Task: estimate the PW91 result for the (0001) surface of Re2Cr (P-3m1) (6.6 Å film) (remark: doubtful).
Answer: electronic density of states near the Fermi level (within about 0.2 eV) 0.759 states/eV per atom